Compound  Space group  Case  Theory  Remark  Result
monoclinic CdLiRbO<sub>2</sub>  C2/m  -  DFT (r2SCAN)  -  V/N 16.2 Å³ per atom
monoclinic Ni<sub>2</sub>Pt<sub>2</sub>Mo  C2/m  -  DFT (r2SCAN)  without LO-TO splitting  top zone-centre optical mode 217 cm^-1
orthorhombic La<sub>2</sub>GeSi  Amm2  -  DFT (PBEsol)  -  V/N 25.4 Å³ per atom
Rh3Pd3Zn3In2Ga  Cmm2  -  PET-OMat-S (machine-learned potential)  -  bulk modulus B 143 GPa
V3Co  Pm-3n  -  hybrid DFT (HSE06)  doubtful: the average over energy may be far from the value at the Fermi level itself, and can even change the other way  density of states within about 0.2 eV of the Fermi energy 0.340 states/eV per atom
hexagonal titanium ditelluride  P6<sub>3</sub>/mmc  -  DFT (LDA)  -  density of states within about 0.2 eV of the Fermi energy 0.794 states/eV per atom
orthorhombic VHfN<sub>2</sub>  Pmmn  -  r2SCAN+SOC  not the ground state; doubtful  density of states within about 0.2 eV of the Fermi energy 0.581 states/eV per atom
rhombohedral HfHgCl<sub>6</sub>  R-3  +3% strain applied along the [0001] axis  DFT (LDA)  -  computed bandgap 1.97 eV
tetragonal CuNa<sub>2</sub>CsS<sub>2</sub>  I4/mmm  -  DFT (LDA)  -  V/N 25.9 Å³ per atom
In2AlAs2Sb  Cm  -  r2SCAN+D3(BJ)  -  V/N 28.1 Å³ per atom
rhombohedral GaAl<sub>4</sub>CuO<sub>8</sub>  R3m  -  DFT (r2SCAN)  -  mass per unit volume 4.647 g/cc; mean distance to the closest neighbouring atom 1.865 Å; a-axis length 5.680 Å; c-axis length 14.17 Å; Ga–neighbour distance averaged over the 4 closest atoms 1.956 Å; Al–neighbour distance averaged over the 4 closest atoms 1.879 Å
rhombohedral Al<sub>6</sub>GaSb<sub>7</sub>  R3m  -  M06-2X  -  computed bandgap 3.44 eV